First-principles data

We ran r2SCAN+rVV10 with HSE06 band edges on AlAs(100) on GaAs(100), coincidence cell 2 and found that its valence band offset Ev(AlAs) − Ev(GaAs) is -0.613 eV and its conduction band offset Ec(AlAs) − Ec(GaAs) is 0.0611 eV. In experiments on the interface of GaAs with AlAs, the valence band offset is 0.55 eV (in size, film, (100) face, epitaxial heterostructure, from AlxGa1-xAs/GaAs studies) and the conduction band offset is 0.29 eV (AlAs's edge is the higher, 300 K).
When a CoAl(110) coating on corundum-structured Al2O3(01−12) is calculated with r2SCAN+rVV10 (remark: this method failed a lab check: a work of adhesion's change between two substrates), the work of separation is 1.40 J m-2, the work of adhesion (capped at twice the metal surface energy) is 1.40 J m-2 and the contact angle is 118 °.
We ran r2SCAN+rVV10 on hexagonal MoTe2(0001) on GaGeTe(0001) and found that its work of separation is 0.246 J m-2, its d_min (film–substrate) is 3.95 angstrom and its interfacial dipole is 0.0324 eV.
When a Ga0.875In0.125N/Al0.75In0.25N heterostructure on GaN(10−10) is calculated with HSE06 with spin–orbit coupling (remark: this method failed a lab check: barrier for holes), the valence band offset Ev(In0.125Ga0.875N) − Ev(In0.25Al0.75N) is 0.417 eV.
When weberite-type Y3TaO7 (space group C222_1, #20) is calculated with DFT (r2SCAN), the ΔHf is -3.71 eV per atom.
When Hf2Ti3ZnB8 (space group R-3m) is calculated with DFT-PBEsol, the modulus of rigidity is 172 GPa and the Young's modulus is 402 GPa.
We ran r2SCAN+rVV10 on a ZrS2/WTeS van der Waals heterostructure and found that its interface binding energy is 15.5 meV Å⁻², its van der Waals gap is 3.35 angstrom and its interfacial dipole is 0.0440 eV.
We ran r2SCAN+rVV10 on Fm-3m SrO(100) on R3m GeTe(11-20) and found that its work of separation is 0.366 J m-2, its d_min (film–substrate) is 3.47 angstrom and its interfacial dipole is -0.644 eV.
We ran r2SCAN+rVV10 on I4/mcm SrS2(001) on C2/m Ga2O3(100) and found that its work of separation is 0.439 J m-2, its d_min (film–substrate) is 2.73 angstrom and its interfacial dipole is -0.713 eV.
We ran r2SCAN+rVV10 on BiOCl(001) on RbYS2(11-20) and found that its work of separation is 0.329 J m-2, its d_min (film–substrate) is 2.90 angstrom and its interfacial dipole is 0.393 eV.
We ran r2SCAN+rVV10 with HSE06 band edges on a Pt(110) contact to Pr2O2Te(103) (remark: this method failed a lab check: a barrier's change between two metals on one substrate; 4f levels left out) and found that its Schottky barrier to the conduction band is 1.48 eV and its Schottky barrier to the valence band is 0.772 eV.
When Pm-3m LaB6(111) on Fm-3m SrCl2(111) is calculated with r2SCAN+rVV10 (remark: this method failed a lab check: work of separation), the work of separation is 0.326 J m-2.
When monolayer HfSe2 on PtTe2 is calculated with r2SCAN+rVV10, the rigid work of separation is 0.265 J m-2, the equilibrium interlayer distance deq is 3.46 angstrom, the contact work function is 4.41 eV and the vacuum level shift on adding the 2D layer is 0.567 eV.
When HfTe2(0001) on rhombohedral Al2O3(01-12), coincidence cell 2 is calculated with r2SCAN+rVV10 (remark: this method failed a lab check: work of separation), the work of separation is 0.384 J m-2.
When monoclinic BiGaHf2O8 (space group P2, #3) is calculated with DFT (r2SCAN), the V/N is 11.9 Å^3/atom.
We ran r2SCAN+rVV10 on Pm-3m Sr3SnO(100) on Fm-3m Cu(100) and found that its work of separation is 1.83 J m-2, its d_min (film–substrate) is 2.85 angstrom and its contact potential difference (CPD) is -1.25 eV.